First-principles data

compound  symmetry  case  method  net moment [μB per atom]
orthorhombic HfZrMo₂O₈ (hafnium zirconium molybdenum oxide)  No. 21  -  DFT-PBEsol  0.29
cubic Eu₃GaO (europium gallium oxide)  No. 221  uniaxial ε_[111] = +3%, ε⊥ = 0  DFT-PBE  4.24